Calculated properties

KCl(100)/CaMg2Sb2(10-11) was studied in r²SCAN+rVV10, where its work per unit area to separate the interface into two free surfaces equals 0.405 J/m^2, its minimum atom–atom distance between film and substrate equals 2.52 Å and its interface dipole Δ equals -1.54 eV.
Within r²SCAN+rVV10, 1L MoSi2N4/Ag(100) is found to have an ideal work of separation (unrelaxed) of 0.434 J/m^2, a height of the monolayer above the substrate surface of 3.08 Å, a WF of the contact of 4.29 eV and a vacuum-level shift ΔE_vac upon sheet adsorption of -0.685 eV.
Within DFT-r2SCAN, TaB2 on InAs(001) is found to have an areal energy density of the interface of 1.33 J/m^2.
BaSe(100)/Ca2Ge(100) was studied in r²SCAN+rVV10, where its work per unit area to separate the interface into two free surfaces equals 0.982 J/m^2, its minimum atom–atom distance between film and substrate equals 2.79 Å and its interface dipole Δ equals -0.00365 eV.
YF3(010)/TiO2(110) [P42/mnm] was studied in r²SCAN+rVV10, where its work per unit area to separate the interface into two free surfaces equals 0.839 J/m^2, its minimum atom–atom distance between film and substrate equals 1.96 Å and its interface dipole Δ equals -0.598 eV.
Hf8CoSi3 [P422] was studied in DFT-r2SCAN, where its site magnetic moment (max.) equals 1.20 μB, its magnetic polarization J equals 0.00 T, its magnitude of the spin polarization at the Fermi level equals 0.00 % and its energy of the lowest non-ferromagnetic order relative to the ferromagnetic state equals -44 meV per magnetic atom.
Within r²SCAN+rVV10, W(110) in contact with SrHfO3(001) is found to have an interfacial spacing d of 1.45 Å.
Co(0001) in contact with SrMoO4(112) was studied in r²SCAN+rVV10 with HSE06 band edges, where its n-type Schottky barrier equals 1.06 eV.
PbZrO3(001) grown on Pb2ZrTiO6(110) [perovskite (100)] was studied in r²SCAN+rVV10 with HSE06 band edges, where its valence-band edge of PbZrO3 above that of Pb2ZrTiO6 equals -0.130 eV.
Within r²SCAN+rVV10, Ru2Si(010)/Pd3B(001) is found to have a work per unit area to separate the interface into two free surfaces of 3.90 J/m^2, a minimum atom–atom distance between film and substrate of 2.03 Å and a work function difference (Ru2Si minus Pd3B) of -0.157 eV.
PrOI(001) grown on LiF(100) was studied in r²SCAN+rVV10 with HSE06 band edges (remark: 4f levels left out), where its valence-band edge of PrOI above that of LiF equals 2.92 eV and its conduction-band edge of PrOI above that of LiF equals -4.61 eV.
BaSnO3(100)/Cu3NbSe4(100) was studied in r²SCAN+rVV10, where its work per unit area to separate the interface into two free surfaces equals 0.743 J/m^2, its minimum atom–atom distance between film and substrate equals 1.84 Å and its interface dipole Δ equals -2.14 eV.
GaOSc3 [Pm-3m] was studied in DFT-r2SCAN, where its net spin moment equals 0.00 μ_B/atom.
Within r²SCAN+rVV10 with HSE06 band edges, body-centered cubic W(110) on top of SrGa4O7(001) (remark: this method failed a lab check: a barrier's change between two metals on one substrate) is found to have an n-type Schottky barrier of 0.658 eV and a p-type Schottky barrier of 3.72 eV.
Within r²SCAN+rVV10, W2C(010)/Mg3Sb2(0001) is found to have a minimum atom–atom distance between film and substrate of 2.14 Å.
ScNiSb(110)/YNiSb(110) was studied in r²SCAN+rVV10, where its work per unit area to separate the interface into two free surfaces equals 3.20 J/m^2, its minimum atom–atom distance between film and substrate equals 2.59 Å and its interface dipole Δ equals 0.459 eV.
Within DFT-r2SCAN, Mg2Zn2InNS4 [Pca21] is found to have a ΔHf of -1.03 eV/atom.
Within evGW0, Cd2F4Sb2Sr3 [I4/mmm] is found to have a calculated band gap Eg of 2.08 eV.
Within r²SCAN+rVV10, InF3(01-12)/MoSe2(0001) is found to have a work per unit area to separate the interface into two free surfaces of 0.254 J/m^2, a minimum atom–atom distance between film and substrate of 2.99 Å and an interface dipole Δ of 0.194 eV.
Within DFT-r2SCAN, MgNTi3 [Pm-3m] is found to have a net spin moment of 0.00 μ_B/atom.
Within r²SCAN+rVV10 with HSE06 band edges, CaF2(111) grown on YOF(01-12), fit 2 is found to have a valence-band edge of CaF2 above that of YOF of -2.42 eV and a conduction-band edge of CaF2 above that of YOF of 0.415 eV.
SnS2(0001) grown on BeSe(110), fit 2 was studied in r²SCAN+rVV10 with HSE06 band edges, where its valence-band edge of SnS2 above that of BeSe equals -0.833 eV and its conduction-band edge of SnS2 above that of BeSe equals -1.89 eV.
WSeTe on WS2 was studied in r²SCAN+rVV10 with HSE06 band edges (remark: this method failed a lab check: barrier for holes), where its valence-band edge of WS2 above that of WSeTe equals -1.14 eV.
Within DFT-r2SCAN, AlB4Fe10Mn4 [P-42m] is found to have a net spin moment of 1.79 μ_B/atom.
AsCd2F2SbSr2 [R3m] was studied in HSE06 with spin-orbit coupling where it matters, averaged at 300 K, over all directions, where its average hole effective mass (HSE06) equals 0.30 m0.
O7PbTi3 [P21/m] was studied in an optimally tuned hybrid (PBE-based, with a spin-orbit correction), where its calculated energy difference ΔEg between the smallest direct and fundamental band gaps using the optimally tuned (OT) hybrid equals 0.36 eV.
I4/mmm In(101) on P-4m2 AlInAs2(112) [zincblende (110)] was studied in r²SCAN+rVV10, where its minimum atom–atom distance between film and substrate equals 2.70 Å and its interface dipole Δ equals -0.728 eV.
P42/mnm MoO2(100) on Fm-3m Pd(110), fit 3 was studied in r²SCAN+rVV10, where its work per unit area to separate the interface into two free surfaces equals 1.47 J/m^2, its minimum atom–atom distance between film and substrate equals 2.01 Å and its work function difference (MoO2 minus Pd) equals 1.23 eV.
ZnTe(110)/cubic CdSe(110) was studied in r²SCAN+rVV10, where its work per unit area to separate the interface into two free surfaces equals 0.936 J/m^2, its minimum atom–atom distance between film and substrate equals 2.45 Å and its interface dipole Δ equals 0.0101 eV.
Within r²SCAN+rVV10, P42/mnm IrO2(110) on Fm-3m NbC(100) is found to have a work per unit area to separate the interface into two free surfaces of 2.47 J/m^2, a minimum atom–atom distance between film and substrate of 1.99 Å and a work function difference (IrO2 minus NbC) of 2.30 eV.
Fm-3m Au(111) on Fm-3m Li3Sb(100), fit 4 was studied in r²SCAN+rVV10 with HSE06 band edges (remark: this method failed a lab check: a barrier's change between two metals on one substrate), where its n-type Schottky barrier equals 1.08 eV and its p-type Schottky barrier equals -0.0470 eV.
Within derived from HSE06 and from an estimate of the branch point (r²SCAN), GeN4SnZn2 [Pmn21] is found to have an EBP − E_CBM (shifted) of -0.07 eV.